Simulation summary

Formula; Space group; System; Functional; Remark; Result
VFeRh14; No. 123; rhodium-site platinum (site 4 of 5), 1 in every 28 substituted; DFT-PBEsol; -; "near-Fermi-level density of states (DOS, window half-width ≈ 0.4 eV) 1.197 states/eV per atom; spin polarization P close to the Fermi level 3.13 %; net magnetic moment of the simulation cell (spin only) 6.327 μ_B; largest local magnetic moment (spin contribution) 2.883 μ_B"
LaCu2GaGe; No. 129; -; DFT-PBEsol; -; near-Fermi-level density of states (DOS, window half-width ≈ 0.4 eV) 0.433 states/eV per atom
MgHfCuZn; No. 216; neutral magnesium vacancy, 32-site supercell; DFT (r2SCAN); -; near-Fermi-level density of states (DOS, window half-width ≈ 0.4 eV) 0.359 states/eV per atom
BaMg2Ag4; No. 139; magnesium-site tin, 1 in every 8 substituted; DFT (LDA); -; near-Fermi-level density of states (DOS, window half-width ≈ 0.4 eV) 0.383 states/eV per atom
Hf2Ru6C; No. 225; neutral hafnium vacancy, 36-site supercell; r2SCAN+SOC; -; near-Fermi-level density of states (DOS, window half-width ≈ 0.4 eV) 1.011 states/eV per atom
Hf8C3N3S2; No. 164; neutral antisite carbon on the sulfur sublattice, 48-site supercell; rev-vdW-DF2; -; near-Fermi-level density of states (DOS, window half-width ≈ 0.4 eV) 0.260 states/eV per atom
Ba2Ag; No. 157; neutral barium vacancy (4-fold site), 27-site supercell; DFT-PBEsol; -; near-Fermi-level density of states (DOS, window half-width ≈ 0.4 eV) 1.107 states/eV per atom
CoCu3In6; No. 156; neutral cobalt self-interstitial, 30-site supercell; DFT (r2SCAN); -; "near-Fermi-level density of states (DOS, window half-width ≈ 0.4 eV) 0.318 states/eV per atom; spin polarization P close to the Fermi level -6.75 %; net magnetic moment of the simulation cell (spin only) 2.865 μ_B; largest local magnetic moment (spin contribution) 1.507 μ_B"
CaMg8Al4; C2/m; neutral Mg-on-Al antisite, 26-atom cell; HSE12s; -; near-Fermi-level density of states (DOS, window half-width ≈ 0.4 eV) 0.351 states/eV per atom
LaRu2Sb2; No. 69; -; hybrid DFT (HSE06); -; near-Fermi-level density of states (DOS, window half-width ≈ 0.4 eV) 0.321 states/eV per atom
CoSn4; No. 142; -; hybrid DFT (HSE06); -; near-Fermi-level density of states (DOS, window half-width ≈ 0.4 eV) 0.306 states/eV per atom
Ba5Bi2P; No. 2; bismuth-site lead, 1 in every 8 substituted; hybrid DFT (HSE06); -; near-Fermi-level density of states (DOS, window half-width ≈ 0.4 eV) 0.444 states/eV per atom
ordered Zr0.5Ti1.5V3Ir; No. 160; -; BEEF-vdW; -; "near-Fermi-level density of states (DOS, window half-width ≈ 0.4 eV) 0.862 states/eV per atom; energy relative to the composition-weighted average of Zr2V3Ir and Ti2V3Ir in their R-3m forms 5.909 meV atom⁻¹"
Mg8In; No. 139; neutral boron interstitial, 27-site supercell; DFT (r2SCAN); -; near-Fermi-level density of states (DOS, window half-width ≈ 0.4 eV) 0.338 states/eV per atom
Hf3TaNb2C6; No. 12; -; hybrid DFT (HSE06); -; near-Fermi-level density of states (DOS, window half-width ≈ 0.4 eV) 0.248 states/eV per atom
Fe7Pt3Ni2; No. 10; -; DFT-PBEsol; -; "near-Fermi-level density of states (DOS, window half-width ≈ 0.4 eV) 0.967 states/eV per atom; spin polarization P close to the Fermi level -32.27 %; largest local magnetic moment (spin contribution) 2.721 μ_B"
MgLa2CoC; P4/mmm; -; BEEF-vdW; -; near-Fermi-level density of states (DOS, window half-width ≈ 0.4 eV) 0.723 states/eV per atom
Ti4As3; No. 220; neutral titanium vacancy, 28-site supercell; rSCAN; -; near-Fermi-level density of states (DOS, window half-width ≈ 0.4 eV) 0.726 states/eV per atom
Ca2LaAl9; No. 166; -; HSEsol; -; near-Fermi-level density of states (DOS, window half-width ≈ 0.4 eV) 0.363 states/eV per atom
Mg2Rh5AlB2; No. 127; boron-site carbon, 1 in every 8 substituted; DFT-PBEsol; -; near-Fermi-level density of states (DOS, window half-width ≈ 0.4 eV) 0.270 states/eV per atom
Ti2HfCN2; No. 164; nitrogen-site phosphorus (site 3 of 3), 1 in every 16 substituted; hybrid DFT (HSE06); -; near-Fermi-level density of states (DOS, window half-width ≈ 0.4 eV) 0.272 states/eV per atom
La4Ga2Al; No. 166; gallium-site thallium, 1 in every 8 substituted; DFT-PBEsol; -; near-Fermi-level density of states (DOS, window half-width ≈ 0.4 eV) 0.923 states/eV per atom
Sc3Si5; P1; -; DFT (LDA); -; near-Fermi-level density of states (DOS, window half-width ≈ 0.4 eV) 0.324 states/eV per atom
Au2Sb; No. 194; antimony-site silicon, 1 in every 8 substituted; r2SCAN+D3(BJ); -; near-Fermi-level density of states (DOS, window half-width ≈ 0.4 eV) 0.352 states/eV per atom
FeAl6Si2; No. 189; silicon-site gallium, 1 in every 6 substituted; DFT-PBEsol; -; near-Fermi-level density of states (DOS, window half-width ≈ 0.4 eV) 0.382 states/eV per atom
VB; No. 62; neutral vanadium vacancy, 32-site supercell; hybrid DFT (HSE06); -; near-Fermi-level density of states (DOS, window half-width ≈ 0.4 eV) 0.268 states/eV per atom
CrCo2Ga; No. 225; gallium-site germanium, 1 in every 8 substituted; DFT (r2SCAN); doubtful: the average over energy may be far from the value at the Fermi level itself, and can even change the other way; near-Fermi-level density of states (DOS, window half-width ≈ 0.4 eV) 0.736 states/eV per atom
RhPdGa; No. 107; palladium-site gold, 1 in every 9 substituted; r2SCAN+rVV10; -; near-Fermi-level density of states (DOS, window half-width ≈ 0.4 eV) 0.578 states/eV per atom
Mg6IrPd2; No. 164; neutral magnesium vacancy (next to 3 Ir, 7 Mg and 4 Pd), 36-site supercell; rev-vdW-DF2; -; near-Fermi-level density of states (DOS, window half-width ≈ 0.4 eV) 0.344 states/eV per atom
FeIr4Co3; No. 139; -; DFT (LDA); -; "near-Fermi-level density of states (DOS, window half-width ≈ 0.4 eV) 1.444 states/eV per atom; spin polarization P close to the Fermi level -0.16 %; largest local magnetic moment (spin contribution) 2.329 μ_B"
Ba2ScZrO6; No. 225; zirconium-site titanium, 1 in every 4 substituted; MS0; doubtful; near-Fermi-level density of states (DOS, window half-width ≈ 0.4 eV) 0.655 states/eV per atom
InSbTe3; No. 8; -; HSE06+D3(BJ); -; near-Fermi-level density of states (DOS, window half-width ≈ 0.4 eV) 0.110 states/eV per atom